Computed values

Na6Si3OS8 (space group P21/c) by r2SCAN+rVV10 -> binding energy per atom relative to free atoms 4.08 eV/atom
Au<sub>2</sub>LaGe<sub>2</sub> (space group #139) by r²SCAN -> binding energy per atom relative to free atoms 4.35 eV/atom
D024 Pd<sub>3</sub>Ti (space group #194), on the r2SCAN structure by RPA -> binding energy per atom relative to free atoms 4.52 eV/atom
Tl4Ta2S11 (space group P-1) by r2SCAN+rVV10 -> binding energy per atom relative to free atoms 4.19 eV/atom
MnWO4 (space group P2/c, No. 13) by r²SCAN -> binding energy per atom relative to free atoms 6.06 eV/atom
Ba3ZnSb2O9 (space group P63/mmc) by r2SCAN+rVV10 -> binding energy per atom relative to free atoms 5.04 eV/atom
IrSn2 (space group Fm-3m) by r²SCAN -> binding energy per atom relative to free atoms 4.81 eV/atom
InHg<sub>7</sub>S<sub>6</sub>Cl<sub>5</sub> (space group #2) by r2SCAN+rVV10 -> binding energy per atom relative to free atoms 2.35 eV/atom
trigonal Cs<sub>3</sub>Sb<sub>2</sub>Cl<sub>9</sub> (space group #150) by r²SCAN -> binding energy per atom relative to free atoms 2.97 eV/atom
PdGa (space group P213) by r²SCAN -> binding energy per atom relative to free atoms 4.12 eV/atom
cotunnite-type BaI<sub>2</sub> by r²SCAN -> binding energy per atom relative to free atoms 3.61 eV/atom [experiment: cohesive energy 3.55 eV per atom (heats of formation)]
cubic Fe<sub>3</sub>O<sub>4</sub> by r²SCAN -> binding energy per atom relative to free atoms 5.25 eV/atom [experiment: cohesive energy 3364 kJ/mol (standard enthalpy of atomisation at 298 K)]